We ran rev-vdW-DF2 on Sb substituting for Te (site 1 of 2) in Pt5S2Se6Te2 (space group P1) (1 in 4) and found that its electronic density of states near the Fermi level (within about 0.4 eV) is 0.254 states/eV per atom.

We ran vdW-DF-cx on In on the Mg site (site 2 of 3) in Ag2BaMg6 (space group No. 123) (4.17% In) and found that its electronic density of states near the Fermi level (within about 0.4 eV) is 0.498 states/eV per atom.

We ran GGA-PBEsol on Mn on the Co site in CoCu2Ru (space group No. 123) (1 in 9) and found that its electronic density of states near the Fermi level (within about 0.4 eV) is 1.119 states/eV per atom, its spin polarization around the Fermi energy is -28.33 %, its total spin magnetic moment of the cell is 18.74 Bohr magnetons and its largest single-site spin moment (m_max) is 3.267 Bohr magnetons.

We ran GGA-PBEsol on a neutral vacancy on the S sublattice (6-fold site) in CrMg6S8 (space group No. 225) (30-atom cell) and found that its electronic density of states near the Fermi level (within about 0.4 eV) is 0.085 states/eV per atom, its spin polarization around the Fermi energy is 94.46 %, its total spin magnetic moment of the cell is 6 Bohr magnetons and its largest single-site spin moment (m_max) is 2.752 Bohr magnetons.

When La substituting for Ta (site 2 of 2) in 1T'-TaTe2 (space group C2/m) (16.7% La) is calculated with r2SCAN+D3(BJ), the electronic density of states near the Fermi level (within about 0.4 eV) is 0.538 states/eV per atom.

When a neutral Y antisite on the In site (site 2 of 2) in In6LaY (space group No. 187) (24-atom cell) is calculated with HSE03, the electronic density of states near the Fermi level (within about 0.4 eV) is 0.385 states/eV per atom.

When a neutral vacancy on the Fe sublattice in CrFe4Rh (space group No. 216) (24-atom cell) is calculated with r²SCAN, the electronic density of states near the Fermi level (within about 0.4 eV) is 0.973 states/eV per atom, the spin polarization around the Fermi energy is 17.52 %, the total spin magnetic moment of the cell is 58.71 Bohr magnetons and the largest single-site spin moment (m_max) is 3.188 Bohr magnetons.

We ran r²SCAN on Sr on the Y site in CaIn6Y (space group No. 123) (1 in 4) and found that its electronic density of states near the Fermi level (within about 0.4 eV) is 0.445 states/eV per atom.

When Pb on the Mg site (13-fold site) in Hf2Mg2Pt3 (space group No. 160) (1 in 8) is calculated with DFT-LDA, the electronic density of states near the Fermi level (within about 0.4 eV) is 0.447 states/eV per atom.

When CrPd12Sn3 (space group No. 123) is calculated with BEEF-vdW, the electronic density of states near the Fermi level (within about 0.4 eV) is 0.662 states/eV per atom, the spin polarization around the Fermi energy is 32.57 % and the largest single-site spin moment (m_max) is 3.209 Bohr magnetons.

When Pt on the Ru site (13-fold site) in MoRu3Si2 (space group No. 123) (1 in 12) is calculated with GGA-PBEsol, the electronic density of states near the Fermi level (within about 0.4 eV) is 0.395 states/eV per atom.

We ran r²SCAN on Mo3Ni (space group Pm-3n) and found that its electronic density of states near the Fermi level (within about 0.4 eV) is 1.063 states/eV per atom, its Voigt–Reuss–Hill shear modulus is 111.0 GPa, its aggregate Young's modulus Y (VRH) is 292.1 GPa, its C11 is 497.3 GPa, its C12 is 147.2 GPa and its C44 is 81.15 GPa.

We ran GGA-PBEsol on a neutral Ge antisite on the Al site in AlCo2Ge (space group No. 225) (32-atom cell) and found that its electronic density of states near the Fermi level (within about 0.4 eV) is 0.498 states/eV per atom, its spin polarization around the Fermi energy is 9.02 %, its total spin magnetic moment of the cell is 10.17 Bohr magnetons and its largest single-site spin moment (m_max) is 0.676 Bohr magnetons.

When a neutral Pd antisite on the Al site (13-fold site) in Al4LaPd2Ru (space group No. 166) (32-atom cell) is calculated with r2SCAN+SOC, the electronic density of states near the Fermi level (within about 0.4 eV) is 0.400 states/eV per atom.

When ScSe7Y4 (space group No. 8) is calculated with GGA-PBEsol, the electronic density of states near the Fermi level (within about 0.4 eV) is 0.236 states/eV per atom.

We ran r2SCAN+rVV10 on Mg on the Mn site in L10 MnPd (1 in 16) and found that its electronic density of states near the Fermi level (within about 0.4 eV) is 0.317 states/eV per atom, its spin polarization around the Fermi energy is -1.24 %, its total spin magnetic moment of the cell is 4.562 Bohr magnetons and its largest single-site spin moment (m_max) is 4.260 Bohr magnetons.

We ran BEEF-vdW on Sc4O (space group C2/c) and found that its electronic density of states near the Fermi level (within about 0.4 eV) is 1.423 states/eV per atom.

We ran GGA-PBEsol on Sn on the S site in luzonite (AsCu3S4) (1 in 16) and found that its electronic density of states near the Fermi level (within about 0.4 eV) is 0.314 states/eV per atom.

We ran r²SCAN on Mn on the Ti site in AsRhTi (space group No. 157) (1 in 9) and found that its electronic density of states near the Fermi level (within about 0.4 eV) is 0.686 states/eV per atom, its spin polarization around the Fermi energy is 3.04 %, its total spin magnetic moment of the cell is 3.379 Bohr magnetons and its largest single-site spin moment (m_max) is 4.079 Bohr magnetons.

We ran r²SCAN on a neutral Ta vacancy in TaMoC2 (space group P-3m1) (36-atom cell) and found that its electronic density of states near the Fermi level (within about 0.4 eV) is 0.493 states/eV per atom.

We ran r2SCAN+SOC on B on the C site in C2Mo3N2Ta (space group No. 187) (1 in 8) and found that its electronic density of states near the Fermi level (within about 0.4 eV) is 0.261 states/eV per atom.

We ran OFR2 on Ti3Ge (space group Pm-3n) and found that its electronic density of states near the Fermi level (within about 0.4 eV) is 1.386 states/eV per atom.

We ran HSE06+D3(BJ) on a neutral vacancy on the Ir sublattice in Cl6CuIr (space group No. 12) (32-atom cell) and found that its electronic density of states near the Fermi level (within about 0.4 eV) is 0.095 states/eV per atom, its spin polarization around the Fermi energy is -65.18 %, its total spin magnetic moment of the cell is 7 Bohr magnetons and its largest single-site spin moment (m_max) is 0.709 Bohr magnetons.

We ran HSE on In5PtZr (space group No. 123) and found that its electronic density of states near the Fermi level (within about 0.4 eV) is 0.371 states/eV per atom.

When CSe2Ta2 (space group No. 12) is calculated with vdW-DF-cx, the electronic density of states near the Fermi level (within about 0.4 eV) is 0.212 states/eV per atom.

We ran GGA-PBEsol on IrPd5 (space group No. 38) and found that its electronic density of states near the Fermi level (within about 0.4 eV) is 1.738 states/eV per atom.

We ran GGA-PBEsol on Cd on the Ta site in Cr2Ta (space group No. 227) (1 in 8) and found that its electronic density of states near the Fermi level (within about 0.4 eV) is 0.860 states/eV per atom.

We ran r²SCAN on rutile VO2 (space group P42/mnm) and found that its electronic density of states near the Fermi level (within about 0.4 eV) is 0.463 states/eV per atom, its spin polarization around the Fermi energy is 99.59 % and its largest single-site spin moment (m_max) is 0.959 Bohr magnetons.

When Ga3In3La2Y (space group No. 38) is calculated with BEEF-vdW, the electronic density of states near the Fermi level (within about 0.4 eV) is 0.618 states/eV per atom and the ΔH_mix relative to InYGa (P-62m) and InLaGa (P-62m) is 2.560 meV per atom.

When Ni2SrZn3 (space group No. 191) is calculated with HSE, the electronic density of states near the Fermi level (within about 0.4 eV) is 0.391 states/eV per atom.

When ReS4W (space group No. 2) is calculated with rev-vdW-DF2, the electronic density of states near the Fermi level (within about 0.4 eV) is 0.311 states/eV per atom.

When MoPt10Ta5 (space group No. 71) is calculated with GGA-PBEsol, the electronic density of states near the Fermi level (within about 0.4 eV) is 0.601 states/eV per atom, the Voigt–Reuss–Hill shear modulus is 118.2 GPa, the aggregate Young's modulus Y (VRH) is 310.7 GPa, the max. Γ phonon freq. (computed cell) is 240.0 cm⁻¹, the ΔH_mix relative to Mo3Pt5 (Cmmm) and Ta3Pt5 (Cmmm) is -57.28 meV per atom and the isotropic Poisson ratio (VRH) is 0.315.